Calculated properties

Compound, Space group, System, Functional, Remark, Direction-independent on-site spring constant k of aluminum [eV/Å²]
cubic BP, -, "interstitial Al, defect charge +2, spin magnetic moment 1 μB", HSE, "from a small supercell, whose images affect the defect strongly; the force constants are rough", 19.6
zinc-blende GaSb, F-43m, "interstitial Al, charge +1", r²SCAN, -, 3.7